First-principles data

According to r²SCAN+rVV10, RuNiGaAl (space group Pmmm) has an electronic DOS in a window of about ±0.4 eV centered on the Fermi energy of 0.293 states/eV per atom.
According to r²SCAN, a neutral Pd vacancy (next to 2 Au, 8 Pd and 2 Sn) in Pd8AuSn2 (space group Immm) (33-atom cell) has an electronic DOS in a window of about ±0.4 eV centered on the Fermi energy of 0.400 states/eV per atom.
At the HSE level, Zn3In2Ge3N8 (space group Cmm2) shows an electronic DOS in a window of about ±0.4 eV centered on the Fermi energy of 0.023 states/eV per atom.
At the r²SCAN+rVV10 level, a neutral selenium vacancy defect (next to 1 Mo and 2 V) in tungsten molybdenum vanadium selenide (WMo2VSe8) (space group No. 25) (supercell size: 24 atoms) shows an electronic DOS in a window of about ±0.4 eV centered on the Fermi energy of 0.248 states/eV per atom, a spin polarization around the Fermi energy of 23.25 %, a total magnetization of the cell of 2.05 Bohr magnetons and a maximum spin magnetic moment on a single atom of 1.355 Bohr magnetons.
According to r²SCAN, substitutional palladium on the aluminum site in beta1-AlCu3 (space group No. 225) (doped with 25% palladium) has an electronic DOS in a window of about ±0.4 eV centered on the Fermi energy of 0.299 states/eV per atom.
At the DFT-LDA level, a neutral native indium interstitial in ordered In0.25Ga0.75As0.5Sb0.5 (space group No. 25) (supercell size: 32 atoms) shows an electronic DOS in a window of about ±0.4 eV centered on the Fermi energy of 0.161 states/eV per atom.
At the HSEsol level, Ru2BaBP (space group No. 107) shows an electronic DOS in a window of about ±0.4 eV centered on the Fermi energy of 0.196 states/eV per atom.
According to r²SCAN-L, hexagonal Nb5Ge3 has an electronic DOS in a window of about ±0.4 eV centered on the Fermi energy of 0.730 states/eV per atom.
According to HISS, platinum boride (Pt3B) (space group No. 17) has an electronic DOS in a window of about ±0.4 eV centered on the Fermi energy of 0.327 states/eV per atom.
At the HSE level, La2IrO5 (space group I-4) shows an electronic DOS in a window of about ±0.4 eV centered on the Fermi energy of 0.046 states/eV per atom, a spin polarization around the Fermi energy of 38.33 % and a maximum spin magnetic moment on a single atom of 1.327 Bohr magnetons.
According to HSEsol, substitutional boron on the silicon site (site 1 of 2) in MoSi7C8 (space group No. 119) (on 1 of 14 sublattice sites) has an electronic DOS in a window of about ±0.4 eV centered on the Fermi energy of 0.068 states/eV per atom, a spin polarization around the Fermi energy of 99.65 %, a total magnetization of the cell of 3 Bohr magnetons and a maximum spin magnetic moment on a single atom of 0.852 Bohr magnetons.
At the r²SCAN+rVV10 level, Co substituting for Rh in RhPtGe (space group F-43m) (1 in 8) shows an electronic DOS in a window of about ±0.4 eV centered on the Fermi energy of 0.368 states/eV per atom.
According to r²SCAN, substitutional iron on the iridium site in Ir-Ag-Zn compound IrAg2Zn5 (space group No. 12) (on 1 of 4 sublattice sites) has an electronic DOS in a window of about ±0.4 eV centered on the Fermi energy of 0.287 states/eV per atom, a spin polarization around the Fermi energy of -1.78 % and a maximum spin magnetic moment on a single atom of 2.722 Bohr magnetons.
At the HSE level, substitutional gold on the platinum site in Pt-Cu-Ga compound Pt2CuGa (space group No. 123) (doped with 12.5% gold) shows an electronic DOS in a window of about ±0.4 eV centered on the Fermi energy of 0.164 states/eV per atom.
At the HSE level, substitutional cadmium on the zinc site (site 1 of 2) in Cr-Zn compound CrZn6 (space group No. 139) (on 1 of 24 sublattice sites) shows an electronic DOS in a window of about ±0.4 eV centered on the Fermi energy of 0.272 states/eV per atom, a spin polarization around the Fermi energy of -1.97 %, a total magnetization of the cell of 0.184 Bohr magnetons and a maximum spin magnetic moment on a single atom of 3.440 Bohr magnetons.
At the r²SCAN+SOC level, a neutral Si vacancy (site 1 of 5) in Ge6Si5C (space group Pm) (72-atom cell) (remark: doubtful: a label or description may not fit the structure that was computed) shows an electronic DOS in a window of about ±0.4 eV centered on the Fermi energy of 0.113 states/eV per atom.